{"formula": "loss of one H atom from adsorbed CH₃ to the Ir(100) surface, leaving CH₂* and H*", "xc": "harmonic transition-state theory on rev-vdW-DF2", "remark": "this method missed its lab check on barriers", "log10 of the forward rate coefficient in s⁻¹ at 200 °C": 12.2, "log10 of the forward rate coefficient in s⁻¹ at 300 °C": 12.4, "log10 of the forward rate coefficient in s⁻¹ at 400 °C": 12.5, "300 °C reverse rate constant per site at unit coverages, log10(k/s⁻¹)": 8.3}
{"formula": "the reaction Ru(C6H6)(tmm)* → Ru(tmm)* + C6H6* on Ru(0001) precovered with 3.1 tmm per nm²", "case": "1.59 nm² cell, tmm: trimethylenemethane", "xc": "harmonic transition-state theory on optB88-vdW//rev-vdW-DF2", "remark": "the same calculation in rev-vdW-DF2 missed its lab check on clean surfaces' barriers; no saddle, and the path may rise further; may be too fast, as any rise to the separated fragments isn't counted", "log10 of the forward rate coefficient in s⁻¹ at 200 °C": -38.7, "log10 of the forward rate coefficient in s⁻¹ at 300 °C": -30.0, "log10 of the forward rate coefficient in s⁻¹ at 400 °C": -23.9, "log10 γ (reaction probability per gas-phase collision with the surface, no blocking by the layer, 300 °C)": -41.0}
{"formula": "Zr(CH₃)F₃_ads + H_ads → ZrF₃_ads + CH₄_ads on the Al-terminated D023-ZrAl₃(110) surface", "xc": "harmonic transition-state theory on RPBE//rev-vdW-DF2", "remark": "the saddle is only one stage's, and another may be higher; DFT didn't follow the whole path", "200 °C forward rate constant per site at unit coverages, log10(k/s⁻¹)": 5.8, "300 °C forward rate constant per site at unit coverages, log10(k/s⁻¹)": 7.2, "400 °C forward rate constant per site at unit coverages, log10(k/s⁻¹)": 8.2, "300 °C reverse rate constant per site at unit coverages, log10(k/s⁻¹)": 4.3}
{"formula": "loss of one O atom from adsorbed COOH to the Rh(100) surface, leaving COH* and O*", "xc": "harmonic transition-state theory on RPBE//rev-vdW-DF2", "log10 of the forward rate coefficient in s⁻¹ at 200 °C": 2.6, "log10 of the forward rate coefficient in s⁻¹ at 300 °C": 4.5, "log10 of the forward rate coefficient in s⁻¹ at 400 °C": 5.8, "300 °C reverse rate constant per site at unit coverages, log10(k/s⁻¹)": 3.8}
{"formula": "reaction cyclo[C(CH3)N(CH3)SiN(CH3)]* → SiN(C(CH3)(NCH3))(CH3)* on Ni/Si-terminated NiSi(010) (axes b < a < c)", "xc": "harmonic transition-state theory on RPBE//rev-vdW-DF2", "log10 of the forward rate coefficient in s⁻¹ at 200 °C": 11.4, "log10 of the forward rate coefficient in s⁻¹ at 300 °C": 11.6, "log10 of the forward rate coefficient in s⁻¹ at 400 °C": 11.8, "300 °C reverse rate constant, log10(k/s⁻¹)": 2.3}
{"formula": "the reaction cyclo[CH2CH2CH2CH2CH2CH2CHCH]* → cyclo[CH2CH2CH2CHCH2CH2CHCH]* + H* on Al/Cu-terminated θ-CuAl2(101)", "xc": "harmonic transition-state theory on r2SCAN+rVV10//rev-vdW-DF2", "remark": "the same calculation in rev-vdW-DF2 missed its lab check on barriers", "log10 of the forward rate coefficient in s⁻¹ at 200 °C": -2.9, "log10 of the forward rate coefficient in s⁻¹ at 300 °C": -0.2, "log10 of the forward rate coefficient in s⁻¹ at 400 °C": 1.7, "300 °C reverse rate constant per site at unit coverages, log10(k/s⁻¹)": -0.3, "log10 of the reactive sticking probability at 300 °C": -10.4}
{"formula": "CH₂C(C)C(C)CH₂(a) → CH₂C(C)CC(a) + CH₂(a), RuAl(110), Al/Ru termination", "xc": "harmonic transition-state theory on optB88-vdW//rev-vdW-DF2", "remark": "the same calculation in rev-vdW-DF2 missed its lab check on barriers", "log10 of the forward rate coefficient in s⁻¹ at 200 °C": -0.7, "log10 of the forward rate coefficient in s⁻¹ at 300 °C": 1.8, "log10 of the forward rate coefficient in s⁻¹ at 400 °C": 3.5, "300 °C reverse rate constant per site at unit coverages, log10(k/s⁻¹)": 4.7}
{"formula": "HCOOH(a) → CHOH(a) + O(a) on the Mo(321) surface with a preadsorbed chlorine density of 7.2 atoms/nm²", "case": "lateral cell area: 1.11 nm²", "xc": "harmonic transition-state theory on rev-vdW-DF2", "remark": "this method missed its lab check on clean surfaces' barriers; the layer rearranges into a higher form than its reference, and a lower one may exist", "log10 of the forward rate coefficient in s⁻¹ at 200 °C": 9.9, "log10 of the forward rate coefficient in s⁻¹ at 300 °C": 10.5, "log10 of the forward rate coefficient in s⁻¹ at 400 °C": 10.9, "300 °C reverse rate constant per site at unit coverages, log10(k/s⁻¹)": 1.2}
{"formula": "the reaction Al(CH3)2Cl2* → Al(CH3)Cl2* + CH3* on Al/Cu-terminated η2-CuAl(001) (axes b < c < a)", "xc": "harmonic transition-state theory on r2SCAN+rVV10//rev-vdW-DF2", "remark": "the same calculation in rev-vdW-DF2 missed its lab check on barriers", "log10 of the forward rate coefficient in s⁻¹ at 200 °C": 7.7, "log10 of the forward rate coefficient in s⁻¹ at 300 °C": 8.3, "log10 of the forward rate coefficient in s⁻¹ at 400 °C": 8.7, "300 °C reverse rate constant per site at unit coverages, log10(k/s⁻¹)": 3.5}
{"formula": "acac(ads) → CH₃C(O)CHC(CH₂)O(ads) + H(ads) on Al-terminated NiAl(100)", "case": "acac: acetylacetonate", "xc": "harmonic transition-state theory on r2SCAN+rVV10//rev-vdW-DF2", "remark": "the same calculation in rev-vdW-DF2 missed its lab check on barriers", "log10 of the forward rate coefficient in s⁻¹ at 200 °C": 5.8, "log10 of the forward rate coefficient in s⁻¹ at 300 °C": 7.1, "log10 of the forward rate coefficient in s⁻¹ at 400 °C": 8.0, "300 °C reverse rate constant per site at unit coverages, log10(k/s⁻¹)": -2.3}
{"formula": "Co(CO)₃(NO)* → Co(CO)₂(NO)* + CO* on CoSi₂(111) with Si termination and a CH₃ precoverage of 5.4 per nm²", "case": "lateral cell area: 1.12 nm²", "xc": "harmonic transition-state theory on r2SCAN+rVV10//rev-vdW-DF2", "remark": "the same calculation in rev-vdW-DF2 missed its lab check on clean surfaces' barriers; the surface itself rearranges; may be too fast, as any rise to the separated fragments isn't counted", "log10 of the forward rate coefficient in s⁻¹ at 200 °C": 3.2, "log10 of the forward rate coefficient in s⁻¹ at 300 °C": 4.8, "log10 of the forward rate coefficient in s⁻¹ at 400 °C": 5.9}